monoclinic HfO₂ (P2₁/c), niobium-silicon pair (Nb_Hf–Si_Hf), spin-polarized, total moment 0 μB at charge state +1 and 1 μB at charge state 0
functional: HISS
remark: such values missed their lab check
energy released on relaxing charge state +1 from the equilibrium geometry of charge state 0 to its own: 1.01 eV
mean number of phonons emitted (Huang–Rhys factor) on relaxing in charge state +1 from the charge 0 geometry: 16
ħω_eff, charge state q = +1, along the +1/0 configuration coordinate: 56 meV
energy released on relaxing charge state 0 from the equilibrium geometry of charge state +1 to its own: 1.02 eV
mean number of phonons emitted (Huang–Rhys factor) on relaxing in charge state 0 from the charge +1 geometry: 17
ħω_eff, charge state q = 0, along the +1/0 configuration coordinate: 54 meV

α-Al₂O₃ (R3̄c), zinc-hydrogen pair (Zn_Al–Hᵢ), spin-polarized, total moment 2 μB at charge state +2 and 1 μB at charge state +1
functional: HISS
remark: it has rearranged away from the named sites; such values missed their lab check
energy released on relaxing charge state +1 from the equilibrium geometry of charge state +2 to its own: 1.66 eV

4H-SiC, fluorine-vacancy pair (F_C–v_C), C(k) and C(k) sites, total magnetization 1 μ_B (q = +2) and 0 μ_B (q = +1), metastable structure at q = +1
functional: DD-r²SCAN
remark: such values missed their lab check
energy released on relaxing charge state +2 from the equilibrium geometry of charge state +1 to its own: 0.50 eV
mean number of phonons emitted (Huang–Rhys factor) on relaxing in charge state +2 from the charge +1 geometry: 9.6
ħω_eff, charge state q = +2, along the +2/+1 configuration coordinate: 46 meV
energy released on relaxing charge state +1 from the equilibrium geometry of charge state +2 to its own: 0.55 eV
mean number of phonons emitted (Huang–Rhys factor) on relaxing in charge state +1 from the charge +2 geometry: 9.7
ħω_eff, charge state q = +1, along the +2/+1 configuration coordinate: 52 meV